Calculated properties

Formula	Symmetry	Case	Method	Remark	Gap between the layers (at 32.5% tensile strain) [Å]	Gap between the layers (at 35% tensile strain) [Å]
tin disulfide (SnS₂)	P3̄m1	1T, uniaxial stress, tensile along [21̄1̄0], other stress components fully relaxed	r2SCAN+rVV10	past the first instability in r2SCAN+rVV10	2.516	2.458